Task: estimate the r²SCAN with half a core hole result for an O atom (of a hydroxyl; neighbours Ga at 1.91 Å (which has 5 O), Ga at 2.07 Å (5 O), In at 2.31 Å (6 O); H at 1.003 Å; 1.0 Å from the defect) at interstitial H (charge +1; as a hydroxyl; nearest metals Ga at 2.3 Å, Ga at 2.5 Å, Ga at 2.6 Å, In at 2.8 Å and In at 2.9 Å) in a-InGaO (In:Ga = 1:2) (remark: such values missed their lab check; a learned potential made the glass).
Answer: shift of the onset of the O K-edge absorption (relative to the same atom without the defect) 2.03 eV and shift of the centroid of the O K-edge absorption (relative to the same atom without the defect) 1.42 eV

Q: What does r²SCAN with half a core hole give for an O atom (neighbours Zn at 2.08 Å (which has 4 O), In at 2.15 Å (6 O), In at 2.18 Å (6 O), In at 2.23 Å (6 O); 2.7 Å from the defect) at an O vacancy (charge +2; the missing O was bonded to 1 Ga and 3 Zn; nearest metals Zn at 2.4 Å, Zn at 2.5 Å, Zn at 2.6 Å, Ga at 2.7 Å and In at 3.1 Å) in amorphous oxide with a metal composition of In:Ga:Zn = 3:2:1 (remark: such values missed their lab check; a learned potential made the glass)?
A: The shift of the onset of the O K-edge absorption (relative to the same atom without the defect) is 0.10 eV and the shift of the centroid of the O K-edge absorption (relative to the same atom without the defect) is -0.11 eV.

Q: What does r²SCAN with half a core hole give for an O atom (of a hydroxyl; neighbours Zn at 2.03 Å (which has 4 O), Zn at 2.12 Å (4 O), Zn at 2.13 Å (4 O); H at 0.972 Å; 0.97 Å from the defect) at interstitial H (charge +1; as a hydroxyl; nearest metals Zn at 2.5 Å, Zn at 2.5 Å, Zn at 2.5 Å, Zn at 2.9 Å and Ga at 2.9 Å) in amorphous Ga-Zn oxide (Ga:Zn = 1:2) (remark: such values missed their lab check; a learned potential made the glass)?
A: The shift of the onset of the O K-edge absorption (relative to the same atom without the defect) is 2.17 eV and the shift of the centroid of the O K-edge absorption (relative to the same atom without the defect) is 1.38 eV.

Q: What does r²SCAN with a full core hole give for an O atom (of a hydroxyl; neighbours In at 2.21 Å (which has 6 O), In at 2.25 Å (6 O), In at 2.30 Å (6 O); H at 1.018 Å; 1.02 Å from the defect) at interstitial H (charge +1; as a hydroxyl; nearest metals In at 2.5 Å, In at 2.6 Å, In at 2.6 Å, In at 2.7 Å and Ga at 2.8 Å) in amorphous oxide with a metal composition of In:Ga:Zn = 4:1:1 (remark: such values missed their lab check; a learned potential made the glass)?
A: The shift of the onset of the O K-edge absorption (relative to the same atom without the defect) is 1.73 eV and the shift of the centroid of the O K-edge absorption (relative to the same atom without the defect) is 0.98 eV.

Q: What does LAK with a full core hole on r²SCAN geometries give for an O atom (of a hydroxyl; neighbours In at 2.16 Å (which has 6 O), In at 2.22 Å (5 O), In at 2.46 Å (6 O); H at 0.970 Å; 0.97 Å from the defect) at interstitial H (charge +1; as a hydroxyl; nearest metals In at 2.5 Å, In at 2.6 Å, In at 2.6 Å, In at 2.8 Å and In at 3.1 Å) in amorphous oxide with a metal composition of In:Ga:Zn = 10:1:1 (remark: such values missed their lab check; a learned potential made the glass; includes a lasting rearrangement of the glass)?
A: The shift of the onset of the O K-edge absorption (relative to the same atom without the defect) is 1.79 eV and the shift of the centroid of the O K-edge absorption (relative to the same atom without the defect) is 0.76 eV.

Q: What does LAK with a full core hole on r²SCAN geometries give for an O atom (neighbours Ga at 1.94 Å (which has 4 O), Zn at 1.96 Å (4 O), Zn at 1.97 Å (4 O), Zn at 2.01 Å (3 O); 2.57 Å from the defect) at an O vacancy (charge +2; the missing O was bonded to 4 Zn; nearest metals Zn at 2.4 Å, Zn at 2.8 Å, Zn at 3.0 Å, Zn at 3.1 Å and Ga at 3.6 Å) in amorphous In-Ga-Zn oxide (In:Ga:Zn = 1:3:6) (remark: such values missed their lab check; a learned potential made the glass; includes a lasting rearrangement of the glass)?
A: The shift of the onset of the O K-edge absorption (relative to the same atom without the defect) is -0.09 eV and the shift of the centroid of the O K-edge absorption (relative to the same atom without the defect) is -0.25 eV.

Q: What does r²SCAN with a full core hole give for an O atom (neighbours In at 2.03 Å (which has 5 O), In at 2.04 Å (5 O), In at 2.16 Å (6 O); 3.88 Å from the defect) at an O vacancy (charge 0; the missing O was bonded to 1 In and 2 Ga; nearest metals In at 1.4 Å, Ga at 1.8 Å, Ga at 2.3 Å, In at 3.5 Å and In at 3.5 Å) in amorphous oxide with a metal composition of In:Ga:Zn = 3:1:1 (remark: such values missed their lab check; a learned potential made the glass; it may ionize in a larger cell)?
A: The shift of the onset of the O K-edge absorption (relative to the same atom without the defect) is -0.45 eV and the shift of the centroid of the O K-edge absorption (relative to the same atom without the defect) is 0.25 eV.

Q: What does r²SCAN with a full core hole give for an O atom (neighbours Ga at 1.80 Å (which has 5 O), In at 2.03 Å (6 O), In at 2.11 Å (6 O); 3.92 Å from the defect) at an O vacancy (charge 0; the missing O was bonded to 1 In, 1 Ga and 2 Zn; nearest metals Ga at 1.3 Å, Zn at 1.8 Å, Zn at 1.9 Å, In at 2.4 Å and In at 3.3 Å) in amorphous oxide with a metal composition of In:Ga:Zn = 2:3:1 (remark: such values missed their lab check; a learned potential made the glass)?
A: The shift of the onset of the O K-edge absorption (relative to the same atom without the defect) is -0.26 eV and the shift of the centroid of the O K-edge absorption (relative to the same atom without the defect) is -0.30 eV.